Crystal, Symmetry, Functional, Vibrational contribution to the free energy at 50 K [meV per atom], Vibrational contribution to the free energy at 100 K [meV per atom], Vibrational contribution to the free energy at 200 K [meV per atom], Vibrational contribution to the free energy at 298 K [meV per atom], Vibrational contribution to the free energy at 600 K [meV per atom], Vibrational contribution to the free energy at 1000 K [meV per atom]
rutile ruthenia, -, r²SCAN, 75, 75, 69, 57, -15, -165
CoNb₂S₆, P1̄, r2SCAN+rVV10, 46, 44, 32, 11, -95, -294
LiCoF4, P21/c, r2SCAN+U, 56, 55, 45, 27, -67, -248